Within HSE06, the hafnium molybdenum germanide HfMoGe [Pnma] (under biaxial strain of +1% in the (010) plane) is found to have an atomic volume of 17.1 Å^3/atom.
Within r2SCAN, KTl2InBr4 [P2/m] (-1.6% biaxial strain in the (100) plane) is found to have a longest center-to-vertex distance in the Br coordination polyhedron of 3.350 Å and a lattice strain Δd/d0 of the (100) planes of 2.284 %.